{"compound": "the reaction SiCl* → Cl* + Si* on Si-terminated tetragonal MoSi2(112) precovered with 4.8 Si per nm²", "system": "1.24 nm² cell", "method": "harmonic transition-state theory on optB88-vdW//rev-vdW-DF2", "remark": "the same calculation in rev-vdW-DF2 missed its lab check on clean surfaces' barriers; the barrier may be far too high, as the path may not begin at the reactant's lowest pose; the surface itself rearranges; a lower path, on which other bonds change too, may exist", "decadic logarithm of the forward rate coefficient in s⁻¹ at 200 °C": 2.4, "decadic logarithm of the forward rate coefficient in s⁻¹ at 300 °C": 4.2, "decadic logarithm of the forward rate coefficient in s⁻¹ at 400 °C": 5.5}
{"compound": "H transfer to the surface, SiHOC(CH₃)(CHC(CH₃)(O))* → SiOC(CH₃)(CHC(CH₃)(O))* + H*, on Rh(211)", "method": "harmonic transition-state theory on optB88-vdW//rev-vdW-DF2", "remark": "the same calculation in rev-vdW-DF2 missed its lab check on barriers; a bond is so stretched that an adsorbate may be little more than its pieces", "decadic logarithm of the forward rate coefficient in s⁻¹ at 200 °C": 12.8, "decadic logarithm of the forward rate coefficient in s⁻¹ at 300 °C": 12.8, "decadic logarithm of the forward rate coefficient in s⁻¹ at 400 °C": 12.8}
{"compound": "WOCl* → WCl* + O* on the Si-terminated tetragonal WSi₂(112) surface", "method": "harmonic transition-state theory on rev-vdW-DF2", "remark": "this method missed its lab check on barriers; a much lower path may exist", "decadic logarithm of the forward rate coefficient in s⁻¹ at 200 °C": -0.4, "decadic logarithm of the forward rate coefficient in s⁻¹ at 300 °C": 2.0, "decadic logarithm of the forward rate coefficient in s⁻¹ at 400 °C": 3.6}
{"compound": "HN(CH₃)₂* dissociation into N(CH₃)₂* and H* on the Si-terminated C49-TiSi₂(021) surface (a < c < b)", "method": "harmonic transition-state theory on RPBE//rev-vdW-DF2", "decadic logarithm of the forward rate coefficient in s⁻¹ at 200 °C": 1.7, "decadic logarithm of the forward rate coefficient in s⁻¹ at 300 °C": 3.6, "decadic logarithm of the forward rate coefficient in s⁻¹ at 400 °C": 5.0, "log10 of the reverse rate constant in s⁻¹ at 300 °C, per site at unit coverages": 2.4, "log10 of the reactive sticking coefficient at 300 °C": -10.0}
{"compound": "the reaction NHCH2CH2N* → NCH2CH2N* + H* on Al/Ni-terminated NiAl(110)", "method": "harmonic transition-state theory on r²SCAN+rVV10//rev-vdW-DF2", "remark": "the same calculation in rev-vdW-DF2 missed its lab check on barriers", "decadic logarithm of the forward rate coefficient in s⁻¹ at 200 °C": 4.0, "decadic logarithm of the forward rate coefficient in s⁻¹ at 300 °C": 5.6, "decadic logarithm of the forward rate coefficient in s⁻¹ at 400 °C": 6.8, "log10 of the reverse rate constant in s⁻¹ at 300 °C, per site at unit coverages": 3.4}
{"compound": "dissociation of adsorbed SiH₂ into adsorbed SiH and H on Mo(111)", "method": "harmonic transition-state theory on r²SCAN+rVV10//rev-vdW-DF2", "remark": "the same calculation in rev-vdW-DF2 missed its lab check on barriers", "decadic logarithm of the forward rate coefficient in s⁻¹ at 200 °C": 12.3, "decadic logarithm of the forward rate coefficient in s⁻¹ at 300 °C": 12.5, "decadic logarithm of the forward rate coefficient in s⁻¹ at 400 °C": 12.6, "log10 of the reverse rate constant in s⁻¹ at 300 °C, per site at unit coverages": 8.7}
{"compound": "loss of one H atom from adsorbed CoHCl to the Al/Co-terminated CoAl(110) surface, leaving CoCl* and H*", "method": "harmonic transition-state theory on optB88-vdW//rev-vdW-DF2", "remark": "the same calculation in rev-vdW-DF2 missed its lab check on barriers; the program warned about an electronic state", "decadic logarithm of the forward rate coefficient in s⁻¹ at 200 °C": 12.8, "decadic logarithm of the forward rate coefficient in s⁻¹ at 300 °C": 12.9, "decadic logarithm of the forward rate coefficient in s⁻¹ at 400 °C": 12.9, "log10 of the reverse rate constant in s⁻¹ at 300 °C, per site at unit coverages": 10.1}
{"compound": "H atom transfer from adsorbed SiH₂Cl₂ to the Si-terminated TaSi₂(101̄2) surface, leaving SiHCl₂*", "method": "harmonic transition-state theory on rev-vdW-DF2", "remark": "this method missed its lab check on barriers", "decadic logarithm of the forward rate coefficient in s⁻¹ at 200 °C": 13.0, "decadic logarithm of the forward rate coefficient in s⁻¹ at 300 °C": 13.1, "decadic logarithm of the forward rate coefficient in s⁻¹ at 400 °C": 13.1, "log10 of the reverse rate constant in s⁻¹ at 300 °C, per site at unit coverages": 9.8, "log10 of the reactive sticking coefficient at 300 °C": 0.0}
{"compound": "reaction Ir(C2H4)2(Cp)* → Ir(cyclo[CCHCHCHCH])(C2H4)2* + H* on Al/Ir-terminated IrAl(110)", "method": "harmonic transition-state theory on r²SCAN+rVV10//rev-vdW-DF2", "remark": "the same calculation in rev-vdW-DF2 missed its lab check on barriers", "decadic logarithm of the forward rate coefficient in s⁻¹ at 200 °C": 13.0, "decadic logarithm of the forward rate coefficient in s⁻¹ at 300 °C": 13.1, "decadic logarithm of the forward rate coefficient in s⁻¹ at 400 °C": 13.0, "log10 of the reverse rate constant in s⁻¹ at 300 °C, per site at unit coverages": -7.6, "log10 of the reactive sticking coefficient at 300 °C": 0.0}
{"compound": "reaction star-C4* → CCC* + C* on Si-terminated IrSi(011) (axes b < a < c)", "system": "star-C4: three bare carbon atoms around a fourth", "method": "harmonic transition-state theory on RPBE//rev-vdW-DF2", "decadic logarithm of the forward rate coefficient in s⁻¹ at 200 °C": 0.5, "decadic logarithm of the forward rate coefficient in s⁻¹ at 300 °C": 2.8, "decadic logarithm of the forward rate coefficient in s⁻¹ at 400 °C": 4.5, "log10 of the reverse rate constant in s⁻¹ at 300 °C, per site at unit coverages": 4.7}
{"compound": "the reaction CH3N(C)CH2CH(CH3)O* + O* → CH3N(C)CH2CH(CH2)O* + OH* on Ni(111)", "method": "harmonic transition-state theory on rev-vdW-DF2", "remark": "this method missed its lab check on barriers", "log₁₀(k_1/s⁻¹), forward step, per site with θ = 1 for each adsorbed reactant, T = 200 °C": -5.8, "log₁₀(k_1/s⁻¹), forward step, per site with θ = 1 for each adsorbed reactant, T = 300 °C": -2.5, "log₁₀(k_1/s⁻¹), forward step, per site with θ = 1 for each adsorbed reactant, T = 400 °C": -0.2, "log10 of the reverse rate constant in s⁻¹ at 300 °C, per site at unit coverages": 3.9}
{"compound": "reaction Ru(acac)2(CO)2* + O* → Ru(acac)(CO)2* + CH3C(O)2CHC(CH3)O* on Ru(0001)", "system": "acac: acetylacetonate", "method": "harmonic transition-state theory on optB88-vdW//rev-vdW-DF2", "remark": "the same calculation in rev-vdW-DF2 missed its lab check on barriers; only an estimate, as no saddle converged", "log₁₀(k_1/s⁻¹), forward step, per site with θ = 1 for each adsorbed reactant, T = 200 °C": 2.8, "log₁₀(k_1/s⁻¹), forward step, per site with θ = 1 for each adsorbed reactant, T = 300 °C": 4.7, "log₁₀(k_1/s⁻¹), forward step, per site with θ = 1 for each adsorbed reactant, T = 400 °C": 6.1, "log10 of the reverse rate constant in s⁻¹ at 300 °C, per site at unit coverages": 2.7}